First-principles data

At the r²SCAN ΔSCF on r²SCAN+rVV10 geometries level, a C atom (bonded to 2 O and C) of intact adsorbed acetic acid on pristine Co(0001) (adsorbed at an areal density of 1.19/nm²) (remark: not checked against measurements) shows a ΔBE(C 1s) vs. C bonded to 2 O and C in AcOH(g) after adding Φ of the adsorbate-free surface of -2.79 eV, an initial-state component of the C 1s binding-energy shift with respect to C bonded to 2 O and another C in the free AcOH molecule (vacuum-referenced by adding the adsorbate-free surface's work function) of 2.28 eV and a final-state term of the C 1s CLS (ref. C bound to 2 O and C in AcOH gas, adsorbate-free surface WF added) of -5.07 eV.
At the PBEsol level, diffusion of Ti-site In via Ti vacancies in C54 TiSi2 in Fddd (path: the lowest for long-range travel along one line) (remark: a rival form or path lies close; not checked against measurements) shows a ΔP_min, lowest principal value of the transition-state elastic dipole tensor less the orientational average of the ground-state one (P > 0 for expansion) of -1.1 eV, a middle principal value of the elastic dipole difference between the transition state and the orientational average of the ground state, positive for expansion of 9.1 eV and a largest principal value of the saddle-point elastic dipole tensor relative to the orientationally averaged ground-state dipole tensor (positive for lattice expansion) of 16.6 eV.
According to binary-encounter-Bethe (BEB) theory on Hartree-Fock orbitals with an ωB97M-V threshold, gaseous AlCl(AsH3) (name: (arsine)chloroaluminium) (remark: not checked against measurements) has a 10 eV total electron ionisation (EI) cross-section of 0.493 Å², a 12 eV total electron ionisation (EI) cross-section of 1.29 Å², a 15 eV total electron ionisation (EI) cross-section of 3.17 Å², a 20 eV total electron ionisation (EI) cross-section of 6.41 Å², a 30 eV total electron ionisation (EI) cross-section of 9.96 Å² and a 50 eV total electron ionisation (EI) cross-section of 12.0 Å².
According to r²SCAN with half a core hole, an O atom (neighbours Zn at 1.96 Å (which has 3 O), Zn at 1.97 Å (4 O), In at 2.11 Å (5 O), In at 2.16 Å (5 O); 2.71 Å from the defect) at an O vacancy (charge 0; the missing O was bonded to 2 In and 2 Zn; nearest metals Zn at 1.7 Å, In at 1.8 Å, In at 2.0 Å, Zn at 2.4 Å and Zn at 3.1 Å) in a-In–Ga–Zn–O with cation ratio In:Ga:Zn = 5:1:6 (remark: such values missed their lab check; a learned potential made the glass) has a shift in the O K-edge absorption threshold with respect to the same atom without the defect of -0.03 eV and a shift in the center of gravity of the O K-edge absorption relative to the same atom without the defect of -0.14 eV.